Calculated properties

Sr4SiGeO8 (F222) by r²SCAN => energy of mixing from Sr2GeO4 and Sr2SiO4 in the Fddd structure 3.596 meV/atom